DFT results

compound, space group, functional, remark, mixing energy relative to TaS₂ and TaSe₂ in the R3̄m structure [meV atom⁻¹]
TaSeS, Cm, PET-MAD-S 1.6 (machine-learned potential), doubtful: it includes the strain energy of another functional's geometry, 0.207